We ran DFT-r2SCAN on Sc$_3$BiS$_2$ (Immm) and found that its density of electronic states g(E) within roughly 0.4 eV on either side of the Fermi level is 0.525 states/eV per atom.
We ran r2SCAN+SOC on MgHfZrIn (Pmmm) (m/n superlattice, m = 2, n = 2) and found that its density of electronic states g(E) within roughly 0.4 eV on either side of the Fermi level is 0.765 states/eV per atom.
We ran optB86b-vdW on inverse Heusler Mn$_2$CoGe (F$\bar{4}$3m) and found that its density of electronic states g(E) within roughly 0.4 eV on either side of the Fermi level is 0.793 states/eV per atom and its largest single-site spin moment (m$_{max}$) is 2.615 Bohr magnetons.
When NbNi$_3$ (P6$_3$/mmc) is calculated with DFT-PBEsol, the density of electronic states g(E) within roughly 0.4 eV on either side of the Fermi level is 0.597 states/eV per atom.